Calculated properties

We ran r2SCAN on HSE06 geometries on vanadium replacing Ge in rutile germanium oxide (#136) (charge -1, spin 1, approx. D2h) and found that its net spin on all the Ge atoms is 0.05 electrons, its net spin on all the O atoms is 0.16 electrons and its net spin on all the V atoms is 1.79 electrons. When the P–vacancy pair (E center) (PGe–VGe) in diamond-cubic germanium (lattice parameters fixed at measured values, defect charge -2, total spin 1/2, approximate point group Cs) is calculated with r2SCAN on HSE06 geometries (remark: probably depends on the cell's size; sensitive to the k-mesh), the net spin on all the Ge atoms is 0.99 electrons and the net spin on all the P atoms is 0.01 electrons.